DFT results

1. Ge₂O₆Sn [C2]: MACE-MPA-0 (machine-learned potential) (remark: doubtful: the cell and its end members may not have kept one structure) excess enthalpy over a mechanical mixture of R32 GeO₂ and R32 SnO₂ -7.273 meV/atom